{"compound": "isolated system of one neutral helium atom and one neutral magnesium atom", "system": "lowest state found, referenced to the free atoms", "method": "scalar-relativistic MP2", "remark": "not checked against measurements", "interaction energy ΔE_int at 0.6 Å [eV]": 63.92, "interaction energy ΔE_int at 0.7 Å [eV]": 40.76, "interaction energy ΔE_int at 0.8 Å [eV]": 25.96, "interaction energy ΔE_int at 0.9 Å [eV]": 16.69, "interaction energy ΔE_int at 1 Å [eV]": 10.91, "interaction energy ΔE_int at 1.1 Å [eV]": 7.310}
{"compound": "α-cristobalite SiO2(101) with 4.9 single silanols per nm²", "system": "reaction O-WF5* + NH3 → O-WF4(NH2)* + HF (co-reactant's ligand exchange; following O-H* + WF6 → O-WF5* + HF; the grafted W is bonded to one O of the surface), 1.63 nm² cell", "method": "r2SCAN+rVV10", "ZPE contribution to the surface reaction barrier Ea, referenced to the adsorbed reactant [eV]": -0.06, "zero-point energy correction to the transition-state energy relative to the separated reactants [eV]": 0.11, "zero-point correction to E_ads before reaction [eV]": 0.17}
{"compound": "amorphous Si3N4 slab terminated by F (4.3 per nm²) and NH (4.3 per nm²)", "system": "reaction BuSH → SBu* + H* (by S-H scission, opening one of the surface's Si-N bonds; BuSH = butanethiol), 1.16 nm² supercell", "method": "HSE06-D3(BJ)//r2SCAN+rVV10", "remark": "r2SCAN+rVV10 missed its lab check on barriers; its edge-sharing tetrahedra may be unusually reactive; one patch of a glass that a learned potential made; the slab has a lower form", "surface reaction barrier starting from the adsorbed state [eV]": 1.02, "saddle-point energy relative to the isolated reactants [eV]": 0.22}
{"compound": "interfacial Co in the Cu(111)/Si3N4(0001) coincidence interface (beta polymorph of Si3N4)", "system": "solute occupying the most compressed Cu site, one per 0.50 nm², surface cells matched 9:1, rotated by 0°, Si3N4 strained -0.3% and -0.3%", "method": "r2SCAN meta-GGA", "remark": "not checked against measurements; an idealized interface, with no sites tried inside the Si3N4", "segregation energy relative to a substitutional site in bulk Cu (negative = favorable segregation) [eV]": 0.02}
{"compound": "otherwise clean GaAs(110)", "system": "reaction Ga(CH3)2* → GaCH3* + CH3(g) (desorption of a radical) at a surface As atom, 1.35 nm² cell", "method": "r2SCAN+rVV10", "remark": "not checked against measurements; includes a rearrangement of the surface", "desorption reaction energy [eV]": 2.65}
{"compound": "diamond cubic Si", "system": "gallium–copper complex (Ga_Si–Cu_i), charge 0, atom: Cu with 1 Ga at 2.39 Å and 9 Si at 2.47 to 2.81 Å, part of the defect", "method": "PBEsol ΔSCF on r2SCAN geometries", "remark": "such values missed their lab check, which had only other elements; one k-point can split like atoms by about 0.3 eV", "ΔEB(Cu 2p) relative to Cu_i (q = +1) [eV]": -0.57}
{"compound": "the first transition state in the aqueous oxidation of the Si-Si bond of Si(SiH3)2(OH)-SiH3 (a cluster model of silicon) by HO2⁻", "system": "6 further explicit waters, etchant at 1 mol/L, multistep oxidation; at this point: Si-O forms", "method": "ωB97M-V/SMD//B3LYP-D4", "Wiberg index of the scissile Si–Si bond to the leaving group": 0.93, "intrinsic atomic orbital (IAO) charge on the Si center [e]": 0.62, "IAO atomic charge on the departing Si atom [e]": 0.34, "Si-O WBO (bond being formed)": 0.19}
{"compound": "rocksalt MgO", "system": "substitutional gold impurity at the magnesium site (AuMg), q = -1, defect density 1×10²⁰ cm⁻³, without phonon-carrier scattering", "method": "PBEsol (partly with r2SCAN force constants) + T-matrix and Boltzmann transport", "remark": "the same calculation in r2SCAN missed its lab check on dopants that give free carriers; the defect's scattering is probably a little low; may not be converged in the phonon mesh", "κL at 200 K [W/m-K]": 48.5, "κL at 400 K [W/m-K]": 28.9, "κL at 600 K [W/m-K]": 19.7}
{"compound": "gaseous PH2(NH2)", "system": "name: aminophosphine", "method": "ωB97M-V without VV10//ωB97X-D3(BJ)", "dipole moment μ [D]": 1.51}
{"compound": "reaction H3PO4 + GeCl(OH)2(OGeH3) → P(O)(OH)2(OGeCl(OH)2) + GeH3(OH) in aqueous solution", "system": "un-ionized molecules at 1 M in pure water, without explicit solvation", "method": "PBE0-D3(BJ)/SMD//B3LYP-D4", "remark": "checked against only a few measurements", "free energy of reaction ΔGr (T = 25 °C) [kJ/mol]": 8.4}
{"compound": "non-crystalline Al2O3 carrying 7.2 fluorine atoms per nm² of surface", "system": "C atom (bonded to H and 2 O) of intact adsorbed HCOOH, adsorption density 0.90 nm⁻²", "method": "r2SCAN on r2SCAN+rVV10 geometries", "remark": "one small patch, and a learned potential made the glass; the surface is metastable, as it has a lower form", "ground-state q_Bader(C) [e]": 1.65}
{"compound": "amorphous InGaZnO4 cooled from the melt at 270 K/ps", "system": "Ga atom (bonded to 5 O at 1.85 to 2.03 Å) (the lower in coupling of 2 such), non-defective cell, melt-quench realization 3", "method": "r2SCAN with semicore states", "remark": "such values missed their lab check; a learned potential made the glass", "⁷¹Ga quadrupolar coupling constant C_Q [MHz]": -19.5}